Computed values

At the HSE06 level, rhombohedral ScVB2O6 (space group R-3) shows a volume per atom of 9.5 Å3/atom.